Calculated properties

Task: estimate the r²SCAN result for O vacancy with added F near the amorphous HfO$_2$/amorphous In$_2$O$_3$ interface (at a depth of 2.4 Å in amorphous In$_2$O$_3$ from interface 1) (remark: one site in one model; a lower structure may be missing; not checked against measurements).
Answer: F binding energy relative to interstitial F 5.8 Å into a-In$_2$O$_3$, positive if bound, E$_F$ at the VBM of a-In$_2$O$_3$ 1.27 eV